Calculated properties

Within r²SCAN, YBiCl6 [P4/mmm] is found to have an energy of mixing from BiCl3 and YCl3 in the Pm-3m structure of 12.3 meV/atom.